DFT results

harmonic transition-state theory on optB88-vdW//rev-vdW-DF2 run on CH3CH2I* → CH2CH2I* + H* on Ru(0001) precovered with 2.9 CH2CHCH2/nm², periodic surface cell of 1.02 square nanometres (remark: the same calculation in rev-vdW-DF2 missed its lab check on clean surfaces' barriers; an adsorbed state may be short-lived) finished: log10 of the site-normalized backward rate constant in s⁻¹ at unit coverages, 300 °C = 9.6
harmonic transition-state theory on RPBE//rev-vdW-DF2 run on dissociation of adsorbed Si2H6 into 2 adsorbed SiH3 on Rh(211) at a Cl precoverage of 5.6 nm⁻², periodic surface cell of 1.07 square nanometres (remark: an adsorbed state may be short-lived; the path may rise further; only an estimate, as no saddle converged) finished: log10 of the site-normalized backward rate constant in s⁻¹ at unit coverages, 300 °C = -14.2